At the r2SCAN+rVV10 level, a surface Ru atom (bonded to 9 Ru, and to Hf of the adsorbate; level with the adsorbate-free surface's top heavy atom) beside intact adsorbed HfI4 on clean (0001) surface of ruthenium (surface coverage 0.99 nm⁻²) (remark: partly dissociated, with a bond stretched by over 18%) shows a shortest Ru–Ru bond length of 2.56 angstrom, a largest bond length d(Ru–Ru) of 2.81 angstrom and a Ru–Hf bond length to the adsorbate of 2.43 angstrom.